Calculated properties

According to HSE06 hybrid DFT, Be on Sb's site in BiSbTe3 (P2/m) (an ordered alloy) has a shortest Be–Te bond length, q = -1 of 2.39 Å and a distance of the Be atom from the lattice site, charge -1 of 1.15 Å.